First-principles data

According to r²SCAN+rVV10//rev-vdW-DF2, the surface reaction CH3NCH2* + O* ⟶ CH3NCH* + OH* on the W(110) slab (remark: the same calculation in rev-vdW-DF2 missed its lab check) has an Ea relative to separately adsorbed reactants of 1.63 eV.
According to rev-vdW-DF2, Mo(PF3)3 adsorbed on Si-terminated t-MoSi2(112) (remark: this method missed its lab check) has a formation energy referenced to solid Mo and gas-phase HF, PH3 and H2 of -7.40 eV.
According to r²SCAN + Landauer transport, the asymmetric 40.5° grain boundary (5 -14 3)/(-5 -13 6) (Σ23) in CsCl-type RhAl (remark: this method missed its lab check on pure metals' clean boundaries; a form of nearly equal energy has another resistance; may not be converged) has a resistance–area product (RA) of 3.53 fΩ m², an electron reflection coefficient R (mean), (5 -14 3) side incidence of 61.3 %, an electron reflection coefficient R (mean), (-5 -13 6) side incidence of 60.1 % and a conductance per area from the Landauer formula of 0.1719 ×10¹⁵ S/m².
According to HSE06 on r²SCAN geometries, an O atom (bonded to 2 In and 1 Ga; 2.60 Å from the defect) at interstitial H (charge -1; as H on metal; nearest metals Zn at 1.7 Å, In at 1.8 Å, Ga at 2.8 Å, In at 3.2 Å and Zn at 3.2 Å) in amorphous oxide with a metal composition of In:Ga:Zn = 1:3:2 (remark: such values missed their lab check; a learned potential made the glass; the structure isn't a minimum in HSE06; usually not the lowest form at this charge) has a ¹⁷O quadrupole coupling C_Q (eQV_zz/h) of 4.43 MHz.
At the transition-state theory on r²SCAN+rVV10 level, the reaction N-H* + Ru(EtCp)2 → N-Ru(EtCp)* + EtCpH (Ru(EtCp)2 = bis(ethylcyclopentadienyl)ruthenium) at a full inhibitor layer of trichloro(propyl)silane (bound by Si(nPr)Cl3 + H* → SiC3H7Cl2* + HCl; 2.6 per nm²) on amorphous Si3N4 with 4.3 NH2 and 4.3 NH per nm² (1.16 nm² cell, gas at 10 Pa) (remark: not checked against measurements; a higher saddle may lie on the way; its edge-sharing tetrahedra may be unusually reactive; one patch of a glass that a learned potential made; the slab has a lower form; with estimated vibrations) shows a log10 of the net rate per site in s⁻¹ at 150 °C, ignoring competing reactions of -41.0, a log10 of the net rate per site in s⁻¹ at 250 °C, ignoring competing reactions of -33.4 and a log10 of the net rate per site in s⁻¹ at 350 °C, ignoring competing reactions of -28.3.
At the LC-ωPBE-D3(BJ)/SMD//B3LYP-D4 with no outer waters level, the aqueous conversion of [OsO4(OH)2]²⁻ (distorted octahedral, singlet) to [OsO5]²⁻ (trigonal bipyramidal, singlet) (balanced by liquid water) (remark: not checked against measurements) shows a standard Gibbs free energy change at 25 °C of -2.1 kJ mol⁻¹.
According to LDA, GaN (wurtzite, P6_3mc) ((0001) film, equibiaxial strain -3% (tensile positive)) (remark: not checked against measurements) has an open-circuit LA velocity along c, vL^D of 8.57 km/s.
According to harmonic transition-state theory on r²SCAN+rVV10//rev-vdW-DF2, decomposition of adsorbed CCCCC to adsorbed CCCC and adsorbed atomic carbon on Al/Sc-terminated Al3Sc(111) (remark: the same calculation in rev-vdW-DF2 missed its lab check on barriers; an adsorbed atom has sunk below the surface) has a common logarithm of the rate constant of the back reaction in s⁻¹ per site, at 300 °C and unit coverages of -0.2.
At the r2SCAN level, an Ga atom dissolved interstitially in amorphous WN (optimized from starting points in the largest free-volume pockets, avg. over sites) (remark: this method missed its lab check; a learned potential made the glass; some hops end in hardly any well; the glass settled further at some sites; a lower path may be missing; other atoms move most in some hops; single hops understate the barrier to diffusion) shows a smallest single-jump activation barrier of 1.90 eV and an insertion energy at the transition state of the easiest hop, with respect to bulk Ga of 2.64 eV.
At the HSE06 level, a nearest-neighbor O_N–V_Al pair in aluminium nitride (AlN) (charge +1, spin 3/2, about Cs symmetry, nucleus: Al with 4 N at 1.88 to 1.90 Å, 1.9 Å from the atom with the most spin, mean of 2 alike) (remark: a state with opposed spins is lower; the ground state is unsure; the isotropic part lacks core polarization) shows a ²⁷Al Fermi contact coupling A_iso of -8.76 MHz and a ²⁷Al anisotropic hyperfine constant b (A∥ = a + 2b) of 0.44 MHz.
According to rev-vdW-DF2, the band of the Si-C stretch of CH3 bonded to Si (mixed with the wag of SiH2 bonded to C and Si; one mode per cell) at the reacting site before the step SiH2CH3* → SiH* + CH4(g) (at two bonded surface atoms (Si-SiH2CH3 and Si-H)) on otherwise H-terminated Si(110) (cell area 1.3 nm²) has a harmonic frequency of 681 cm^-1.
At the HISS level, O interstitial in low-density amorphous InGaZnO4 (4.75 g/cm³) (at a site where it rests at charge 0 as a peroxide ion, with O bonded to Ga at 1.94 Å, Zn at 2.21 Å, and O bonded to Ga at 2.05 Å, In at 2.21 Å) (remark: a learned potential made the glass; not checked against measurements, and a related check on crystals missed; one site in one model; includes a lasting rearrangement of the glass) shows a (0/2-) thermodynamic transition level below the conduction band edge of 1.67 eV and a (0/2-) thermodynamic transition level above the valence band edge of 1.92 eV.
At the r2SCAN level, Cl trapped at a vacancy of Ru in RuAl (Pm-3m) (Cl next to 8 Al and 3 Ru, including the vacancy's formation, Cl taken from Cl2 gas, removed Ru referred to the pure element) (remark: not checked against measurements) shows a heat of solution without zero-point correction of 2.90 eV and a heat of solution with zero-point correction of 2.91 eV.
At the r2SCAN level, hydrogen interstitial (H_i) in amorphous Ga-Zn oxide with Ga:Zn = 5:1 (model 4 (174 atoms/cell), Fermi level at EC, reservoir ½H2) (remark: a learned potential made the glass; not checked against measurements; includes a lasting rearrangement of the glass) shows a ΔEf of OH adjacent to two trapped electrons at its lowest-energy site (q = -1) of 0.35 eV.
At the r²SCAN+rVV10//rev-vdW-DF2 level, cyclo[CH(SiCl)CHCHCHCH]* ⟶ cyclo[CH(Si)CHCHCHCH]* + Cl* on TaSi2(10-12) with Si termination (remark: the same calculation in rev-vdW-DF2 missed its lab check) shows a barrier height from the adsorbed reactant to the transition state of 0.36 eV.
At the transition-state theory on r²SCAN-D4//PBE0-D3(BJ) level, the gas-phase reaction Ta(OEt)5 → Ta(OH)(OEt)4 + C2H4 (remark: not checked against measurements) shows a lg(k∞/s⁻¹) at T = 200 °C of -13.4, a lg(k∞/s⁻¹) at T = 300 °C of -8.7 and a lg(k∞/s⁻¹) at T = 400 °C of -5.3.
According to ωB97M-V//ωB97X-D3(BJ), the TiF3 + NH2⁺ product channel in the gas-phase dissociation of TiF3(NH2)⁺ (remark: not checked against measurements) has a dissociation energy (T = 0 K) of 4.39 eV.
According to ωB97M-V/C-PCM//B3LYP-D4, the aqueous reaction that forms 2 mol of Ta(O)(OH)3 from 1 mol each of H2O and Ta(O)(OH)2(OTa(O)(OH)2) (non-ionized species at 1 mol·L⁻¹ in pure water, solvent not modeled explicitly) (remark: checked against only a few measurements) has a Gibbs free energy of reaction at 25 °C of 5.5 kJ mol⁻¹.
At the ωB97M-V//r²SCAN+rVV10 level, HCl adsorbed on fluorinated hexagonal La2O3(0001), with 15.0 F per nm² (molecular adsorption, coverage 0.83 nm⁻²) (remark: not checked against measurements; one of several forms of this termination; the surface is metastable, as it has a lower form; at best metastable, as a reacted form is lower in r2SCAN+rVV10) shows a binding energy to the surface (negative if bound) of -0.39 eV.
According to r2SCAN, an O atom (bonded to 3 In and 1 Ga at 1.90 to 2.31 Å) in amorphous In-Ga-Zn oxide (In:Ga:Zn = 4:1:1) (defect-free, quenched sample 4) (remark: such values missed their lab check; a learned potential made the glass) has a ¹⁷O quadrupole coupling C_Q (eQV_zz/h) of 2.29 MHz and a η (EFG) of 0.68.
At the r²SCAN-D4//ωB97X-D3(BJ) level, the gas-phase dissociative ionization e⁻ + GaMe2(NH2) → GaMe2⁺ + NH2 + 2 e⁻ (remark: not checked against measurements) shows a thermochemical onset at 0 K of 9.78 eV.
According to ωB97M-V//ωB97X-D3(BJ), an intermediate in the gas-phase ligand-exchange reaction GaF3 + BH3 → GaHF2 + BH2F (2S+1 = 1, both reactant-side and product-side bonds present) (remark: not checked against measurements) has an enthalpy relative to the separated reactants at 298 K of -102.7 kJ mol⁻¹.
At the binary-encounter-Bethe (BEB) theory on Hartree-Fock orbitals with an ωB97M-V threshold level, gaseous Mo(acac) (name: (acetylacetonato)molybdenum) (remark: not checked against measurements; Hartree-Fock's electronic state may differ from DFT's; a ground state's spin is unsure) shows a peak total electron-impact ionisation cross-section of 18.9 Å² and an energy of the electron-impact ionisation cross-section maximum of 77 eV.
At the rev-vdW-DF2//r²SCAN+rVV10 level, the reaction O-H* + MoO2Br2 → O-MoO2Br* + HBr on amorphous Ta2O5 with 4.7 OH/nm² (1.27 nm² supercell) (remark: not checked against measurements; one patch of a glass that a learned potential made; the product isn't quite the equation's; the slab has a lower form) shows a ΔEr for forming the adsorbed products from the non-interacting reactants of -0.92 eV and a ΔE, separated reactants → separated products of -0.83 eV.
At the transition-state theory on ωB97M-V//r²SCAN+rVV10 level, tetrakis(dimethylamido)hafnium adsorbed on a full inhibitor layer of (dimethylamino)trimethylsilane (bound by SiMe3(NMe2) + H* → SiC3H9* + C2H7N; 2.5 per nm²), less one molecule per cell, on amorphous HfO2 with 6.7 OH/nm² (1.19 nm² supercell) (remark: not checked against measurements; one patch of a glass that a learned potential made; with estimated vibrations) shows an Arrhenius activation energy Ea,des for desorption of the intact molecule, T = 250 °C of 1.03 eV, a log10[k_des,mol (s⁻¹)] at 150 °C of 6.8, a log10[k_des,mol (s⁻¹)] at 250 °C of 9.1 and a log10[k_des,mol (s⁻¹)] at 350 °C of 10.7.
According to LDA on r²SCAN geometries, shear displacement of 1/2[1-10] across the (111) slip plane in boron nitride (BN) (F-43m, #216) (shuffle set, free-hole concentration of 2×10²⁰ cm⁻³) (remark: not checked against measurements) has an unstable stacking fault energy γ_usf with in-plane relaxation also allowed of 6789 mJ/m².
According to r²SCAN-D4//ωB97X-D3(BJ), gaseous GaF2Cl (name: chlorodifluorogallium) (remark: this method's mean absolute error is over its lab check's limit) has an IE_v of 12.55 eV.
At the transition-state theory on HSE06-D3(BJ)//r²SCAN+rVV10 level, tetrakis(dimethylamido)hafnium adsorbed on a full inhibitor layer of butylphosphonic acid (bound by BuPO3H2 + OH* → PC4H10O3* + H2O; 3.4 per nm²), less one molecule per cell, on amorphous SiO2 with 4.1 OH/nm² (1.45 nm² supercell) (remark: not checked against measurements; one patch of a glass that a learned potential made; the slab has a lower form; with estimated vibrations) shows an Arrhenius activation energy Ea,des for desorption of the intact molecule, T = 250 °C of 1.27 eV, a log10[k_des,mol (s⁻¹)] at 150 °C of 7.2, a log10[k_des,mol (s⁻¹)] at 250 °C of 10.1 and a log10[k_des,mol (s⁻¹)] at 350 °C of 12.0.
At the r2SCAN level, Si substituting for Ni at the (111) twin boundary in MnP-type NiSi (one antisite atom per 1.14 nm²) (remark: not checked against measurements; the cut leaves faces that lie above the crystal's plain ones) shows a segregation energy at the free surface minus that at the interface per antisite atom (both negative if bound), for the most stable site on either fracture surface of -1.86 eV, a change in the work of separation per unit area, antisite atom at its most stable site on either fracture surface of -0.26 J/m² and a surface segregation energy of an antisite defect in bulk NiSi, most stable site on either fracture surface, negative if bound of -3.18 eV.
At the PBEsol level, the band of the Mo-O stretch of O bonded to three Mg and Mo (mixed with the skeletal bend at Mg bonded to six O; one mode per cell) at the reacting site after the step O-H* + MoO2Cl2 → O-MoO2Cl* + HCl on hydroxylated MgO(111), with 13.1 bridging OH per nm² (0.9 nm² cell) (remark: such values missed their lab check in r2SCAN+rVV10; the product may have lower forms) shows a harmonic frequency of 746 cm^-1.
At the ωB97M-V//ωB97X-D3(BJ) level, gaseous TiOBr (name: bromooxotitanium) shows a Ti 4s weight in the excess-electron MO of the relaxed anion of 59 %, a Ti 3d weight in the excess-electron MO of the relaxed anion of 18 %, a portion of the geometry-optimised anion's extra-electron orbital falling outside the shells occupied in the free atoms of 17 % and a r.m.s. radius of the attached electron's orbital in the geometry-optimised anion of 2.1 angstrom.
According to ωB97M-V//ωB97X-D3(BJ), gaseous TiH2F2 (name: difluorodihydridotitanium) has a H 1s contribution to the hole orbital after ionisation without geometry relaxation of 57 %, a Ti 3d contribution to the hole orbital after ionisation without geometry relaxation of 36 %, an ionized-orbital character not attributable to occupied free-atom shells (vertical ionization) of 4 % and an RMS radius of the vertically ionized orbital of 1.5 angstrom.